Calculated properties

Calculations on Hf3NbCN3 (space group Pm-3m) with PET-OMAD-S (machine-learned potential) yield an energy of formation of -1.55 eV/atom.
Calculations on HfTi2GeC4 (space group P3m1) with PBEsol on HSE06 bands with spin–orbit coupling yield an electron mobility at 300 K (mean over directions) of 216.9 cm²/(V s), an electron mobility at 300 K (in the basal plane) of 182.6 cm²/(V s), an electron mobility at 300 K (along c) of 285.4 cm²/(V s), a hole mobility at 300 K (mean over directions) of 25.05 cm²/(V s), a hole mobility at 300 K (in the basal plane) of 10.22 cm²/(V s) and a hole mobility at 300 K (along c) of 54.72 cm²/(V s).
Calculations on CsCl-type ZrRh with r2SCAN+SOC yield a density of states within about 0.2 eV of the Fermi level of 0.899 states/eV per atom.
Measurements on CaO2 (I4/mmm) at ambient pressure find a density of 3.23 g/cm³. Calculations on orthorhombic CaO2 (space group Immm) (under 2.5 GPa) with DFT-r2SCAN yield a lattice constant a of 3.984 Å, a lattice constant b of 4.142 Å, a lattice constant c of 4.550 Å, a density of 3.188 g/cm³, a mean distance to the nearest neighbour of 1.796 Å and a shortest distance from Ca to its first shell of neighbours of 2.391 Å.
Calculations on tetragonal RhRu2 (space group I4/mmm) with WC yield a density of states within about 0.2 eV of the Fermi level of 0.983 states/eV per atom and a mean Fermi velocity of 5.301 10⁵ m/s.
Calculations on monoclinic AlAg3Sr2 (space group Cm) with DFT-PBEsol yield a lowest optical phonon at the zone centre (negative if imaginary) of 74.12 cm⁻¹, an electron-phonon coupling constant λ of 0.322 and an electrons' mean free path at 300 K of 6.003 nm.
Calculations on Heusler SnCo2Sc (under 5 GPa) with PBEsol+DMFT yield a largest lasting moment of a d shell in the paramagnet of 0.462 μB, a largest instantaneous moment of a d shell of 1.419 μB and a mass enhancement of the quasiparticles of 1.977.
With DFT-PBEsol, we obtain for L12 Pd3Ti (space group Pm-3m) (+0.75% (111) biaxial strain) (remark: without LO-TO splitting) a top optical phonon of 218 cm-1.
Calculations on hexagonal InScSe2 (space group P6_3/mmc) ((0001) in-plane biaxial strain of +2%, no out-of-plane cell relaxation) with DFT-r2SCAN yield an energy relative to the unstrained cell of 6.467 meV/atom and a mean in-plane stress, positive in tension of 1.964 GPa.
With r2SCAN+D3(BJ)-ATM, we obtain for monoclinic ThLi2Rb2O4 (space group C2/m) (+0.75% (010) biaxial strain) (remark: without LO-TO splitting) a top optical phonon of 573 cm-1.
Calculations on trigonal InAg2LaO4 (space group P-3m1) with DFT (LDA) (remark: doubtful) yield a hole mass (harmonic mean over directions) of 2.383 m_e.
Calculations on tetragonal Cu2NiFe (space group P4mm) with DFT-r2SCAN yield a lowest optical phonon at the zone centre (negative if imaginary) of 136.8 cm⁻¹.
Calculations on Ti3N2 (space group R3m) with AM05 yield a density of states within about 0.2 eV of the Fermi level of 0.724 states/eV per atom.
Calculations on tetragonal AlGa3Ca (space group I4mm) (under 2 GPa) with DFT-r2SCAN yield a lattice constant a of 4.295 Å, a lattice constant c of 10.62 Å, a density of 4.683 g/cm³, a mean distance to the nearest neighbour of 2.659 Å, a shortest distance from Ga to its first shell of neighbours of 2.454 Å and a longest distance from Ga to its first shell of neighbours of 2.585 Å.
With rVV10, we obtain for hexagonal SnNbS2Se2 (space group P-6m2) a density of states within about 0.2 eV of the Fermi level of 0.646 states/eV per atom.
Calculations on orthorhombic Ga3N2As (space group Imm2) with DFT-HSE06 yield a volume of 14.5 Å³/atom.
With PET-OMat-S (machine-learned potential), we obtain for CaPtSn2Si (space group I4mm) a volume of 23.2 Å³/atom.
Calculations on triclinic AsOF (space group P-1) with SevenNet-l3i5+D3(BJ) (machine-learned potential) (remark: without LO-TO splitting) yield a top optical phonon of 678 cm-1.
Calculations on orthorhombic Pt4VMnZr2 (space group Cmmm) with DFT-r2SCAN yield an energy of formation of -0.86 eV/atom.
With AM05, we obtain for Ag2CdSnS2Se2 (space group C2) an energy of formation of -0.31 eV/atom.
With WC, we obtain for trigonal Ni2TiP2 (space group P-3m1) a volume of 13.1 Å³/atom.
Calculations on V5Ge (space group Cmmm) with PET-MAD-S 1.6 (machine-learned potential) yield a volume of 13.4 Å³/atom.
Calculations on orthorhombic Ti2CN (space group Pmmn) with DFT-PBEsol yield a density of states within about 0.2 eV of the Fermi level of 0.282 states/eV per atom.
With PET-OMat-S (machine-learned potential), we obtain for orthorhombic CuAu2Mg3 (space group Cmmm) (at the lattice parameters of Mg3Ir2Cu) (remark: without LO-TO splitting) a top optical phonon of 337 cm-1.